Computed values

We ran PBEsol on HSE06 geometries on interstitial Co in diamond cubic elemental silicon (charge 0, spin 1/2, about D3d symmetry, nucleus: Si with 1 Co at 2.33 Å and 4 Si at 2.33 to 2.43 Å, 2.33 Å from the atom with the most spin, mean of 6 alike) (remark: not HSE06's ground state; another electronic state than HSE06's; not a gapped ground state in this method; the isotropic part lacks core polarization) and found that its isotropic hyperfine interaction with the ²⁹Si nucleus is 2.39 MHz and its A$_{dip}$(²⁹Si) (A∥ = A$_{iso}$ + 2A_dip) is 1.68 MHz.